Simulation summary

Task: estimate the vdW-DF-C09 result for Co2CrGaO6 (cobalt chromium gallium oxide) (R3).
Answer: maximum local spin moment 2.440 Bohr magnetons

Task: estimate the DFT-HSE06 result for Sc2TaPO8 (Cmmm) (at p = 6 GPa).
Answer: volume per atom 10.3 Å³/atom

Q: What does r2SCAN+rVV10 give for SnPt3S8 (tin platinum sulfide) (C2/m) (remark: doubtful)?
A: The orientationally averaged effective hole mass (harmonic average) is 0.944 m0.

Q: What does DFT-PBEsol give for PbMn2S6 (P-31m) (remark: not the ground state)?
A: The bulk elastic modulus is 60 GPa.

Task: estimate the GFN1-xTB (tight binding) result for Ge3Si2C (Cm) (under biaxial strain of -1% in the (001) plane).
Answer: DOS within ~0.2 eV of EF 0.048 states/eV per atom, strain-induced change in total energy 2.206 meV/atom and mean biaxial stress (tension positive) -1.822 GPa

Q: What does DFT-r2SCAN give for CuAl3As2Se2 (P-4m2)?
A: The orientationally averaged effective hole mass (harmonic average) is 0.498 m0, the G_Hill is 37.53 GPa, the isotropic Young's modulus in the Voigt–Reuss–Hill (VRH) scheme is 96.39 GPa, the elastic stiffness coefficient c11 is 137.7 GPa and the elastic stiffness coefficient c12 is 31.02 GPa.

Task: estimate the DFT-r2SCAN result for V2TiSi2C5 (P3m1) (under biaxial strain of -0.5% in the (0001) plane).
Answer: volume per atom 11.3 Å³/atom

Task: estimate the DFT-HSE06 result for the Fe-In compound FeIn2 (Fddd) (remark: not the ground state).
Answer: net spin moment 0.94 μB per atom

Q: What does DFT-PBEsol give for PdTa2Ge2 (palladium tantalum germanide) (C2/m)?
A: The volume per atom is 16.2 Å³/atom.

Task: estimate the r2SCAN-L result for ZrCrSi4C6 (Pmm2) (-3% strain along the [001] axis, no transverse cell relaxation).
Answer: net spin moment 0.14 μB per atom

Q: What does DFT-r2SCAN give for the Mg-Y compound Mg2Y3 (P4/mmm) (at p = 4.5 GPa)?
A: The volume per atom is 26.4 Å³/atom.

Task: estimate the DFT-PBEsol result for Li2CdSiS2Se2 (Cc).
Answer: lowest photon energy hν with α ≥ 10 μm⁻¹ 3.115 eV, reflectivity at 589 nm 20.89 %, refractive index n (λ = 589 nm) 2.684, imaginary part of the refractive index at 589 nm 0.014, refractive index n (λ = 193 nm) 2.502 and imaginary part of the refractive index at 193 nm 1.462

Q: What does DFT-r2SCAN give for Zn2Hg2SSe3 (P3m1) (under biaxial strain of +1.6% in the (0001) plane)?
A: The volume per atom is 25.7 Å³/atom.

Q: What does DFT-HSE06 give for Zn3STe2 (Imm2) (remark: doubtful)?
A: The orientationally averaged effective hole mass (harmonic average) is 0.280 m0.

Task: estimate the DFT-PBEsol result for the Mg-Pd-In compound Mg4Pd3In (P4/mmm).
Answer: volume per atom 16.9 Å³/atom

Q: What does DFT-r2SCAN give for the Mn-Cu-Al compound MnCu5Al (P4/mmm) (in the unit cell of MnAu5Al)?
A: The calculated band gap is 0.00 eV.